Simulation summary

pristine W(110), reaction CoCp2 → C10H9Co* + H* (by C-H scission; CoCp2 = bis(cyclopentadienyl)cobalt), 1.13 nm² cell, gas at 10 Pa / transition-state theory on r2SCAN+rVV10 (remark: this method missed its lab check on sticking probabilities) / base-10 logarithm of the reverse rate coefficient in s⁻¹ at 250 °C 2.5
clean TiN(100) surface, MoCl5 adsorbed on a full inhibitor layer of phenol (bound by phenol → C6H5O* + ½ H2; 5.6 per nm²), 1.78 nm² cell / transition-state theory on rev-vdW-DF2//r2SCAN+rVV10 (remark: not checked against measurements; its electronic state is in doubt; the adsorbed precursor is ionized, so this holds only at about one per cell; with estimated vibrations) / Ea(molecular desorption, 400 °C) in the Arrhenius rate law 0.91 eV / log10[k_des,mol (s⁻¹)] at 250 °C 8.1 / log10[k_des,mol (s⁻¹)] at 400 °C 10.0 / log10[k_des,mol (s⁻¹)] at 550 °C 11.3
amorphous SiO2 film surface with an areal OH density of 4.1/nm², tris(methylcyclopentadienyl)yttrium adsorbed, 1.45 nm² cell, gas at 10 Pa / transition-state theory on ωB97M-V//r2SCAN+rVV10 (remark: not checked against measurements; one patch of a glass that a learned potential made; the slab has a lower form) / log10 of the equilibrium site occupancy (fraction of sites) by the intact molecule at 250 °C, neglecting reactions -1.7
pristine Cu(111), reaction [C9H16N2]* + Ru(tmm)(CO)3 → [C9H16N2]Ru(tmm)(CO)2* + CO (Ru(tmm)(CO)3 = tricarbonyl(trimethylenemethane)ruthenium) at a full inhibitor layer of 1,3-diisopropylimidazol-2-ylidene (bound by IiPr → IiPr*; 1.3 per nm²), 1.48 nm² cell, gas at 10 Pa / transition-state theory on r2SCAN+rVV10 (remark: not checked against measurements; from a constrained structure, not a true saddle; the final products' energy is unknown; with estimated vibrations) / log10 of net reaction events per site per second at 150 °C, disregarding competing reactions -42.7 / log10 of net reaction events per site per second at 250 °C, disregarding competing reactions -34.7 / log10 of net reaction events per site per second at 350 °C, disregarding competing reactions -29.3